{"compound": "Ge-I", "system": "substitutional Bi, 1 out of 32", "method": "optB88-vdW", "calculated gap between filled and empty levels [eV]": 0.000}
{"compound": "monoclinic YC2", "space_group": "C2/m, No. 12", "system": "substitutional B on the C site (next to 1 C), 1 out of 16", "method": "SOGGA", "density of states within about 0.4 eV of the Fermi level [states/eV per atom]": 0.211}
{"compound": "hexagonal close-packed Sn", "system": "(0001) facet, 10.7 Å thick film", "method": "HSE06", "remark": "doubtful: it includes the strain energy of another functional's geometry", "surface energy [J/m²]": 0.40, "observed": "Sn (I41/amd): mean surface energy = 0.685 J/m² (solid-vapour, at the melting point)"}
{"compound": "monoclinic In3Ga3SSe5", "space_group": "Cm, No. 8", "system": "freestanding sheet, 1-layer", "method": "HSE06+D3", "calculated smallest direct gap [eV]": 2.563}
{"compound": "rhombohedral NaLuO2", "space_group": "R-3m, No. 166", "method": "HSE06", "calculated smallest direct gap [eV]": 5.604}
{"compound": "tetragonal ScZr4N5", "space_group": "I4/m, No. 87", "system": "(110) facet, 15.2 Å thick film", "method": "PBEsol", "surface energy [J/m²]": 2.42}
{"compound": "Mg3La4Sc", "system": "thin film exposing the (110) face, approx. thickness 11 Å, Y instead of the outermost La", "method": "HSE06", "work function [eV]": 3.22}
{"compound": "FeNb2S6", "space_group": "C2/m", "system": "sheet, 2 layers", "method": "rVV10", "density of states within about 0.2 eV of the Fermi level [states/eV per atom]": 0.317, "spin polarisation near the Fermi level [%]": -44.58, "largest spin moment on one atom [μB]": 2.173}
{"compound": "V3Ru5", "space_group": "Pbam", "system": "Hf substituting for V (8-fold site), 1 in 12", "method": "MACE-MPA-0 (machine-learned potential)", "substitution energy [eV]": 0.12}
{"compound": "Cs2K2TeSe", "space_group": "Imma", "method": "evGW0@r2SCAN", "calculated band gap [eV]": 3.31}
{"compound": "orthorhombic Ba3SrTiCoO8", "space_group": "Amm2, No. 38", "method": "PBEsol", "remark": "doubtful: the average over energy may be far from the value at the Fermi level itself, and can even change the other way", "density of states within about 0.4 eV of the Fermi level [states/eV per atom]": 0.329}
{"compound": "monoclinic Rb2CdZn2S4", "space_group": "C2/m, No. 12", "method": "HSE06", "calculated band gap [eV]": 2.85}